DFT results

[PET-MAD-S 1.6+D3(BJ) (machine-learned potential)] Al3AsSb2 [Imm2]: bulk elastic modulus = 57 GPa
[PET-OMAD-S (machine-learned potential)] Tl2Ga2SeTe3 [Cmmm]: bulk elastic modulus = 27 GPa
[PET-OMat-S (machine-learned potential)] IrPtSi [F-43m]: bulk elastic modulus = 224 GPa
[PET-OMat-S (machine-learned potential)] Zn2Mg2S3Se [P3m1]: bulk elastic modulus = 58 GPa